Computed values

* Li4SeSO8 (P-1): GGA-PBEsol calculated band gap 4.39 eV
* Al8 Ti3 W1 (Amm2), neutral Al on the Ti site (Al_Ti) (site 3 of 3), supercell of 36 atoms: DFT-LDA DOS within ~0.4 eV of EF 0.536 states/eV per atom
* Hf1 O8 Sn3 (P2/m): GGA-PBE unit cell dimension a 4.847 Å, b lattice parameter 3.233 Å, lattice parameter c 9.686 Å
* MgCd4Se3Te2 (R3m), (11-20) surface, 6.6 Å film: LAK ionization potential (IP) 5.74 eV